{"compound": "Pca2₁ ZrO₂ with 6.25% Y on cation sites and 3.12% Cl on anion sites", "system": "stress-free, one quasi-random Zr30Y2O62Cl2 cell, uniform polarization reversal with oxygen crossing the cation planes, through Pbcm", "method": "DFT-PBEsol", "remark": "not checked against measurements", "polarization switching barrier [meV per formula unit]": 110.0, "E_reversed − E_initial (dopants fixed in place) [meV per formula unit]": 1.5, "spontaneous polarisation along c, taken as half the switched charge [μC/cm2]": 62.1}
{"compound": "single Ti atom adsorbed on Rh(111)", "method": "transition-state theory on PBEsol", "remark": "the same calculation in r2SCAN+rVV10 missed its lab check on barriers", "rate constant k_hop(25 °C) per path, easiest direction [s⁻¹]": 1.5e+07, "rate constant k_hop(100 °C) per path, easiest direction [s⁻¹]": 1.8e+08, "rate constant k_hop(250 °C) per path, easiest direction [s⁻¹]": 2.9e+09, "rate constant k_hop(400 °C) per path, easiest direction [s⁻¹]": 1.4e+10}